Within r2SCAN meta-GGA, an O atom (bonded to 1 In, 1 Ga and 1 Zn; 3.79 Å from the defect) at an O vacancy holding two H (charge +2; as one H on metal and a hydroxyl; the missing O was bonded to 2 Ga and 1 Zn; nearest metals Ga at 1.8 Å, Ga at 1.9 Å, Zn at 2.6 Å, Zn at 3.2 Å and Ga at 3.4 Å) in amorphous In-Ga-Zn-O (In:Ga:Zn = 1:3:6) (remark: such values missed their lab check; a learned potential made the glass) is found to have a ¹⁷O quadrupolar coupling constant C_Q of 3.62 MHz and a η (EFG) of 0.54.
a shorted Hf$_{0.5}$Zr$_{0.5}$O$_2$ FeCAP (Pca21 phase, (001) orientation) with RuAl(110) on both sides (8 cation planes thick, ordered alloy, CsCl-type RuAl strained to fit the film, abrupt single-domain model, polarization counted from cubic fluorite, with 1/2 O removed and 1/2 N added for each outermost cation at its top interface, polarized toward the top interface) was studied in PBEsol on r2SCAN+rVV10 geometries (remark: not checked against measurements), where its Φ$_n$(top interface) − Φ$_n$(stoichiometric top interface) equals -0.02 eV.
An O atom (bonded to 3 Ga; 2.23 Å from the defect) at an O vacancy (charge +2; the missing O was bonded to 3 Ga; nearest metals Ga at 1.6 Å, Ga at 2.0 Å, Ga at 2.1 Å, Ga at 3.6 Å and Ga at 3.6 Å) in Ga$_2$O$_3$ in the amorphous state was studied in HSE06 on r2SCAN geometries (remark: such values missed their lab check; a learned potential made the glass; includes a lasting rearrangement of the glass), where its ¹⁷O quadrupolar coupling constant C_Q equals 6.62 MHz.
Within RPBE//rev-vdW-DF2, the reaction Mo(acac)3* → Mo(CH3C(O)CC(CH3)O)(acac)2* + H* on Mo(110) precovered with 14.3 Zn per nm² (1.75 nm² cell, acac: acetylacetonate) (remark: the clean surface was searched harder than the layer; it binds differently on the clean surface) is found to have a TS energy shift, covered minus clean surface, gas-referenced of 5.23 eV.